| Formula | System | Theory | Remark | Desorption energy of the etch product [eV] |
|---|---|---|---|---|
| amorphous HfO2 with 6.7 F per nm² | reaction Hf(C2H5)* + 3 F* → Hf vacancy + HfF3(C2H5)(g) at a top Hf atom (originally bonded to 5 F and 1 O), 1.19 nm² cell | rev-vdW-DF2//r2SCAN+rVV10 | not checked against measurements; one patch of a glass that a learned potential made; the surface is metastable, as it has a lower form | 3.39 |